Simulation summary

We ran DFT (r2SCAN) on Ru2Si [Pnma] and found that its magnetic moment is 0.00 μ_B/atom.
When the (001) surface of ZnGa5ZrN7 [P21] is calculated with DFT (r2SCAN), the CH4 adsorption energy ΔE_ads in the molecular state from r2SCAN is -0.14 eV.
Experimentally, CrB2 (P6/mmm) has a density of 5.15 g/cm³. We ran DFT (PBEsol) on AlB2-type CrB2 [P6/mmm] and found that its mass per unit volume is 5.45 g cm⁻³, its energy above the convex hull of competing phases is 80 meV atom⁻¹ and its Fermi-level density of states is 0.51 per eV per atom.
We ran DFT (r2SCAN) on Bi2Sn8HgIr9 [R-3m] and found that its mass per unit volume is 13.05 g cm⁻³, its atomisation energy per atom is 4.94 eV/atom and its Fermi-level density of states is 0.394 per eV per atom.
We ran DFT (r2SCAN) on ReCuO4 [Cmcm] and found that its computed band gap Eg is 0.95 eV.
We ran DD-RSH-CAM on CO2 [Cmce] and found that its computed Eg^dir − Eg (DD-RSH-CAM) is 0.67 eV.
We ran DFT (r2SCAN) on Ac3AsSe3(41-50) [R3c] and found that its specific surface energy is 0.77 J/m².
We ran DFT (r2SCAN) on Ce6UO15 [P3m1] and found that its shear modulus μ is 62 GPa and its Young modulus is 165 GPa.
We ran DFT (r2SCAN) on Ga6MoTi [P4/mmm] and found that its E_f is -0.26 eV/atom.
We ran DFT (r2SCAN) on Bi2LaO4Cl [P4/mmm] and found that its E_f is -2.18 eV/atom.
When AlLi5SiSe2 [P-3m1] is calculated with hybrid DFT (HSE06), the computed Eg (direct) is 0.83 eV and the computed fundamental gap including spin–orbit effects is 0.43 eV.
We ran DFT (r2SCAN) on MoScGe [I4/mmm] and found that its E_f is -0.57 eV/atom.
We ran r²SCAN+rVV10 on thortveitite-type Y2Si2O7 and found that its surface energy weighted by Wulff facet area fractions is 1.39 J/m², its percentage area of the main crystallographic form in the equilibrium habit is 37 %, its flatness of the equilibrium crystal habit is 1.1, its elongation of the Wulff shape is 1.1, its sphericity Ψ of the equilibrium particle shape is 0.92 and its energy of formation for a particle 5 nanometres in size is -3.404 eV/atom.
When the (11-20) surface of Mg2ScTaO6 [R3] (against: GaAs) is calculated with HSE06, as a correction to r²SCAN, the ionization energy I from DFT-HSE06 is 8.15 eV and the E_vac − EC (HSE06) is 2.04 eV.
When ZnSr2P2 [Cmc21] is calculated with r²SCAN+rVV10, the mass per unit volume is 4.02 g cm⁻³, the energy above the convex hull of competing phases is -51 meV atom⁻¹ and the atomisation energy per atom is 3.65 eV/atom.
When FeCo3Sb4 [C2/m] is calculated with DFT (r2SCAN), the cell volume per atom is 17.4 Å^3/atom.
We ran DFT (r2SCAN) on CuLaSb2(116) [I4/mmm] and found that its specific surface energy is 0.83 J/m².
When Co2GdAsN [Cmcm] is calculated with DFT (r2SCAN), the cell volume per atom is 13.5 Å^3/atom.
We ran DFT (r2SCAN) on the (011) surface of TlCd2O2(BO3) [P2/m] (remark: may be polar) and found that its specific surface energy is 0.75 J/m².
We ran r²SCAN+rVV10 on MoBi12Sb11Te36 [P1] (remark: the magnetic order is undecided) and found that its magnetic moment is 0.05 μ_B/atom.
We ran DFT (r2SCAN) on Ni4SrB(001) [Pnma] (different surface termination, without spin polarization) and found that its specific surface energy is 1.31 J/m².
We ran r²SCAN+rVV10 on ScSbSe3 [Fddd] and found that its magnetic moment is 0.00 μ_B/atom.
We ran DFT (r2SCAN) on the (101) surface of HfGa2Al [I-4m2] and found that its specific surface energy is 1.52 J/m².
We ran DFT (r2SCAN) on SnNbTa2C2 [P63/mmc] and found that its magnetic moment is 0.00 μ_B/atom.